Crystal & Space group & System & Method & Remark & Cell volume per atom [A^3/atom] \\
\hline
SrCaLa2Pt8 & C2/m & - & SevenNet-0 (machine-learned potential) & doubtful: it relaxed to a cell whose proportions differ from the given one's by over 8% & 23 \\
marcasite-type ruthenium dinitride & - & pressurized to 6 GPa & HSE06 hybrid DFT & - & 9 \\
GeSi2 & I-4m2 & -3% biaxial strain in the (001) plane & GFN1-xTB (tight binding) & - & 22 \\
Zn$_4$AuZr & P6/mmm, No. 191 & -0.8% isotropic strain within the (11$\bar{2}$0) plane & PET-MAD-S 1.6 (machine-learned potential) & - & 16 \\